DFT results

## ferroelectric LiNbO<sub>3</sub>, chlorine dopant on an oxygen site
r²SCAN results
distance between Cl and its nearest neighbor Li in the 0 charge state: 2.20 Å
off-center displacement of Cl (charge state 0): 0.30 Å